Computed values

crystal, case, theory, remark, bond dissociation energy at 0 K [eV]
gas-phase dissociation AlMe(NHMe) → Al(NHMe) + CH3, -, B2GP-PLYP-D3(BJ)//ωB97X-D3(BJ), not checked against measurements, 1.67
gas-phase dissociation CuCp(C2H4) → CuCp + C2H4, -, PBE0-D3(BJ)//ωB97X-D3(BJ), not checked against measurements, 1.83
gas-phase dissociation GaCl2(OtBu) → GaCl2 + OtBu, -, B2GP-PLYP-D3(BJ)//ωB97X-D3(BJ), not checked against measurements, 3.87
the gas-phase dissociation BEtCl2 → BCl2 + C2H5, -, r²SCAN-D4//ωB97X-D3(BJ), not checked against measurements, 4.00
the gas-phase dissociation CHF2CHF → CHF2 + CHF, "parent molecule: 1,2,2-trifluoroethyl radical", CCSD(T)//ωB97X-D3(BJ), not checked against measurements, 3.69
removal of one iodine atom from an isolated GeHI3 molecule to leave GeHI2, -, r²SCAN-D4//ωB97X-D3(BJ), not checked against measurements, 2.43
removal of one bromine atom from an isolated MoBr2 molecule to leave MoBr, -, r²SCAN-D4//ωB97X-D3(BJ), not checked against measurements, 3.37
the gas-phase dissociation Ti(OMe)3(SMe) → Ti(OMe)3 + SMe, -, B2GP-PLYP-D3(BJ)//ωB97X-D3(BJ), not checked against measurements, 3.03
removal of one fluorine atom from an isolated CHF2Br molecule to leave CHFBr, -, r²SCAN-D4//ωB97X-D3(BJ), not checked against measurements, 4.90
gas-phase dissociation LaCp3 → LaCp2 + Cp, -, B2GP-PLYP-D3(BJ)//ωB97X-D3(BJ), not checked against measurements, 4.43
the gas-phase dissociation H3PO3 → HOPHO + OH, parent molecule: phosphonic acid, CCSD(T)//ωB97X-D3(BJ), not checked against measurements, 5.11
gas-phase dissociation Hf(NMe2)(OH) → Hf(OH) + NMe2, -, CCSD(T)//ωB97X-D3(BJ), not checked against measurements, 3.98